DFT results

Crystal & Symmetry & System & Theory & Mean outward shift of the defect site's first shell of neighbours [Å] & Largest shift of a host atom [Å] \\
\hline
Mn$_{2}$BiTe & P$\bar{6}$m2 & neutral bismuth on the manganese site (BiMn), periodic cell with 32 atoms & PBEsol & 0.209 & 0.292 \\
ordered ScSe$_{0.5}$S$_{0.5}$ & P6$_{3}$/mmc & neutral missing scandium atom (VSc), periodic cell with 32 atoms & r²SCAN & 0.001 & 0.099 \\
Ti$_{3}$GeO$_{8}$ & P2 & neutral missing titanium atom (VTi) (site 1 of 3), periodic cell with 24 atoms & HSE06 & 0.147 & 0.338 \\
Sr3Ga3N5 & P-1 & neutral Sr vacancy (site 3 of 3), 44-atom cell & HSE06 & 0.141 & 0.466 \\
Co$_{2}$PdNi & P$\bar{6}$m2 & neutral nickel on the palladium site (NiPd), periodic cell with 36 atoms & r²SCAN & -0.036 & 0.045 \\
Y$_{2}$Ni$_{2}$Te & P$\bar{6}$m2 & neutral missing tellurium atom (VTe), periodic cell with 35 atoms & r²SCAN & 0.052 & 0.079 \\
Y$_{6}$C$_{2}$N & C2/m & neutral missing yttrium atom (VY) (next to 3 C), periodic cell with 36 atoms & r²SCAN & 0.267 & 0.298 \\
WIr$_{2}$Rh & Amm2 & neutral missing tungsten atom (VW) (site 1 of 2), periodic cell with 32 atoms & r²SCAN & 0.002 & 0.036 \\
Mg$_{2}$CdZn$_{2}$Se$_{5}$ & P1 & neutral zinc on the selenium site (ZnSe) (next to 1 Cd and 3 Mg), periodic cell with 30 atoms & PBEsol & 0.095 & 0.207 \\
NbW3S4Se4 & P-6m2 & neutral S vacancy (next to 3 W), 36-atom cell & r²SCAN+rVV10 & -0.019 & 0.029 \\
In$_{2}$Ga$_{2}$AsSb$_{3}$ & Pm & neutral antimony on the gallium site (SbGa) (next to 4 Sb), periodic cell with 32 atoms & r²SCAN & 0.270 & 0.272 \\
In4GaP3Sb2 & I-4m2 & neutral Sb-on-P antisite (next to 4 In), 30-atom cell & r²SCAN & 0.200 & 0.200 \\
Sc$_{4}$InGaN$_{6}$ & Pmm2 & neutral missing nitrogen atom (VN) (site 5 of 6), periodic cell with 24 atoms & r²SCAN & 0.054 & 0.069 \\
InGa$_{4}$Al$_{2}$P$_{7}$ & R3m & neutral indium on the phosphorus site (InP) (site 3 of 7), periodic cell with 42 atoms & r²SCAN & 0.212 & 0.227 \\
Sb$_{2}$SeTe$_{2}$ & P$\bar{1}$ & neutral missing antimony atom (VSb) (next to 2 Se and 4 Te), periodic cell with 30 atoms & rev-vdW-DF2 & -0.004 & 0.242 \\
Cs$_{2}$AgPbCl$_{6}$ & I4/m & neutral silver on the chlorine site (AgCl), periodic cell with 40 atoms & r²SCAN & 0.921 & 2.623 \\
Rb$_{2}$AgAsS$_{4}$ & P$\bar{1}$ & neutral missing silver atom (VAg), periodic cell with 32 atoms & r²SCAN & 0.202 & 0.544 \\
Hf$_{4}$SSe$_{5}$Te$_{2}$ & P3m1 & neutral selenium on the tellurium site (SeTe) (site 1 of 2), periodic cell with 36 atoms & r²SCAN+D3(BJ) & -0.057 & 0.059 \\
ordered Mg$_{0.5}$Cd$_{0.5}$O & Pmmn & neutral missing oxygen atom (VO) (next to 2 Cd and 4 Mg), periodic cell with 32 atoms & HSE06 & 0.007 & 0.307 \\
Y$_{8}$GaGe$_{3}$Te$_{4}$ & R$\bar{3}$m & neutral tellurium on the yttrium site (TeY) (next to 3 Ge and 3 Te), periodic cell with 32 atoms & r²SCAN & 0.075 & 0.202 \\
CdZn$_{3}$S$_{2}$Te$_{2}$ & P3m1 & neutral missing sulfur atom (VS) (next to 3 Cd and 1 Zn), periodic cell with 32 atoms & r²SCAN & -0.340 & 0.387 \\
Sr$_{4}$Mg$_{3}$ & P6/mmm & neutral missing strontium atom (VSr) (8-fold site), periodic cell with 42 atoms & r²SCAN & -0.054 & 0.662 \\
Sc$_{4}$As$_{3}$Se & Cmmm & neutral missing arsenic atom (VAs) (site 1 of 2), periodic cell with 32 atoms & r²SCAN & 0.056 & 0.060 \\
HfRhSn & P$\bar{6}$2c & neutral missing rhodium atom (VRh) (10-fold site), periodic cell with 36 atoms & r²SCAN & -0.009 & 0.138 \\